Crystal	Space group	Method	Result	lab value
cubic Fe1 Li1 O2	Fd-3m	r2SCAN+U	mass density 4.31 g/cc; decomposition energy ΔE_d (compound minus competing phases) 28 meV atom⁻¹	Fe1 Li1 O2 (cubic, Fm-3m): density 4.368 g/cm³ (single crystal)
monoclinic Ga2 Li4 Mg1 O8 Sn1	C2/m	r²SCAN	mass density 4.90 g/cc; decomposition energy ΔE_d (compound minus competing phases) 43 meV atom⁻¹; cohesive energy 4.69 eV atom⁻¹	-
orthorhombic O6 Rb1 Ta1 Te1	Imma	r²SCAN	mass density 5.99 g/cc; decomposition energy ΔE_d (compound minus competing phases) -80 meV atom⁻¹; cohesive energy 5.26 eV atom⁻¹	-
Ca3Fe2Te2O12	I41/acd	r²SCAN	mass density 4.49 g/cc; decomposition energy ΔE_d (compound minus competing phases) 54 meV atom⁻¹; cohesive energy 4.87 eV atom⁻¹	-
rhombohedral As1 Ga3 In1 Sb3	R3m	r2SCAN+rVV10	mass density 5.59 g/cc; decomposition energy ΔE_d (compound minus competing phases) 15 meV atom⁻¹; cohesive energy 3.15 eV atom⁻¹	-
Na2ZnSiSe4	I-42m	r2SCAN+rVV10	mass density 4.26 g/cc; decomposition energy ΔE_d (compound minus competing phases) 25 meV atom⁻¹; cohesive energy 3.38 eV atom⁻¹	-
Sr3Al2Si3O12	Ia-3d	r²SCAN	mass density 4.39 g/cc; decomposition energy ΔE_d (compound minus competing phases) 82 meV atom⁻¹; cohesive energy 6.24 eV atom⁻¹	-
tetragonal Mn1 Sb5 Zr10	I422	r²SCAN	mass density 7.49 g/cc; decomposition energy ΔE_d (compound minus competing phases) -11 meV atom⁻¹; cohesive energy 5.27 eV atom⁻¹; N(E_F) 0.68 per eV per atom	-
scheelite-type SrMoO₄	-	r2SCAN+rVV10	mass density 4.77 g/cc; decomposition energy ΔE_d (compound minus competing phases) -247 meV atom⁻¹; cohesive energy 6.03 eV atom⁻¹	density 4.662 g/cm³ (298 K)
triclinic As1 Ga2 In1 S4 Zn1	P1	r2SCAN+rVV10	mass density 4.28 g/cc; cohesive energy 3.61 eV atom⁻¹	-
monoclinic Ge1 O5 S1	C2/c	r²SCAN	mass density 3.95 g/cc; decomposition energy ΔE_d (compound minus competing phases) 25 meV atom⁻¹; cohesive energy 4.42 eV atom⁻¹	-
trigonal Ga1 Ge1 Ir2 Li1 Mg3	P-3m1	r2SCAN+rVV10	mass density 7.52 g/cc; decomposition energy ΔE_d (compound minus competing phases) 38 meV atom⁻¹; cohesive energy 4.12 eV atom⁻¹; N(E_F) 0.48 per eV per atom	-
orthorhombic N1 Pa1 S1	Pnma	optB86b-vdW	mass density 9.36 g/cc; decomposition energy ΔE_d (compound minus competing phases) 131 meV atom⁻¹	-
monoclinic Bi10 Eu1 Ge12 Hf1 Te36	C2	r2SCAN+rVV10	mass density 6.43 g/cc; decomposition energy ΔE_d (compound minus competing phases) 9 meV atom⁻¹; cohesive energy 3.16 eV atom⁻¹	-
cubic Ac1 Cs2 H6 Na1	Fm-3m	r²SCAN	mass density 3.85 g/cc; decomposition energy ΔE_d (compound minus competing phases) 131 meV atom⁻¹; cohesive energy 2.30 eV atom⁻¹	-
monoclinic B2 Bi1 Ga1 O6	C2	r2SCAN+rVV10	mass density 5.43 g/cc; decomposition energy ΔE_d (compound minus competing phases) 53 meV atom⁻¹; cohesive energy 5.71 eV atom⁻¹	-
Mg3Cr2O8	Cmce	r2SCAN+U	mass density 3.58 g/cc; decomposition energy ΔE_d (compound minus competing phases) 85 meV atom⁻¹	-
tetragonal Al16 Hf16 Hg1 Ni31	I-4m2	r²SCAN	mass density 9.86 g/cc; decomposition energy ΔE_d (compound minus competing phases) 39 meV atom⁻¹; cohesive energy 5.35 eV atom⁻¹; N(E_F) 0.67 per eV per atom	-
triclinic Cu16 Ga15 I1 S15 Se16 Zn1	P1	r2SCANh	mass density 5.08 g/cc; decomposition energy ΔE_d (compound minus competing phases) 19 meV atom⁻¹	-
kesterite-type Ag₂ZnGeS₄	-	r²SCAN	mass density 4.66 g/cc; decomposition energy ΔE_d (compound minus competing phases) -14 meV atom⁻¹; cohesive energy 3.35 eV atom⁻¹	Ag2ZnGeS4 (tetragonal): density 4.6799 g/cm³ (calculated from X-ray cell)
Mg2In12Sn10PTe23	Imm2	r2SCAN+rVV10	mass density 6.46 g/cc; cohesive energy 3.09 eV atom⁻¹; N(E_F) 0.326 per eV per atom	-
K2PdTe2	Immm	r2SCAN+rVV10	mass density 4.57 g/cc; decomposition energy ΔE_d (compound minus competing phases) -33 meV atom⁻¹; cohesive energy 3.18 eV atom⁻¹	-
InAl2Sb3	Imm2	r2SCAN+rVV10	mass density 4.79 g/cc; decomposition energy ΔE_d (compound minus competing phases) 9 meV atom⁻¹; cohesive energy 3.30 eV atom⁻¹	-
alpha-BiTaO₄	-	r²SCAN	mass density 9.06 g/cc; decomposition energy ΔE_d (compound minus competing phases) -32 meV atom⁻¹; cohesive energy 6.03 eV atom⁻¹	BiTaO4 (phase not stated): density 9.149 g/cm³ (from XRD lattice parameters)
trigonal Ba1 I2	P-3m1	optB86b-vdW	mass density 4.29 g/cc	Ba1 I2 (Pnma): density 5.15 g/cm³ (printed as specific gravity)
Ni12Cu2Al13Ge2	P4/m	r²SCAN	mass density 6.23 g/cc; decomposition energy ΔE_d (compound minus competing phases) 60 meV atom⁻¹; cohesive energy 4.59 eV atom⁻¹; N(E_F) 0.29 per eV per atom	-
orthorhombic C1 Lu2 Mg1 Si1	Cmcm	r²SCAN	mass density 7.31 g/cc; decomposition energy ΔE_d (compound minus competing phases) 91 meV atom⁻¹; cohesive energy 4.99 eV atom⁻¹; N(E_F) 0.33 per eV per atom	-
orthorhombic Ga2 Mg1 Sb2 Te1	Imm2	r2SCAN+rVV10	mass density 4.89 g/cc; decomposition energy ΔE_d (compound minus competing phases) 96 meV atom⁻¹; cohesive energy 3.05 eV atom⁻¹	-
monoclinic Ag24 As1 Pd11	Cm	r²SCAN	mass density 10.73 g/cc; decomposition energy ΔE_d (compound minus competing phases) 42 meV atom⁻¹; cohesive energy 3.31 eV atom⁻¹; N(E_F) 0.28 per eV per atom	-
Bi2Hf5Ti17O48	P2	HSE	mass density 6.13 g/cc; decomposition energy ΔE_d (compound minus competing phases) 54 meV atom⁻¹	-
tetragonal Fe11 Ga1 Y1	P4/nmm	r²SCAN	mass density 7.28 g/cc; decomposition energy ΔE_d (compound minus competing phases) 45 meV atom⁻¹; cohesive energy 4.56 eV atom⁻¹; N(E_F) 0.73 per eV per atom	-
hexagonal Mo3 P4	P6₃/mmc	r²SCAN	mass density 6.42 g/cc; cohesive energy 4.97 eV atom⁻¹; N(E_F) 0.214 per eV per atom	-